Computed values

A vacancy on O's site in monoclinic zirconium oxide (O site, CN = 4, q = +2, no phonon-carrier scattering, directional avg.) was studied in HSE06 (partly with r²SCAN force constants) + T-matrix and Boltzmann transport (remark: the same calculation in r2SCAN missed its lab check on dopants that give free carriers; the defect's scattering is probably a little low; the host's anharmonic force constants fit less well than usual; a lower structure may have been missed; this charge state may not be the stable one), where its phononic thermal conductivity at 300 K with 1 × 10¹⁷ defects per cubic centimeter equals 11.1 W/m-K, its lattice thermal conductivity at 300 K for a defect concentration of 1 × 10¹⁸ cm⁻³ equals 11.1 W/m-K, its 300 K lattice thermal conductivity at a defect density of 1E19 cm-3 equals 10.9 W/m-K, its κ_latt(300 K) at a defect concentration of 1×10²⁰ cm⁻³ equals 9.40 W/m-K and its kL (300 K, defect conc. 1e21 cm⁻³) equals 5.56 W/m-K.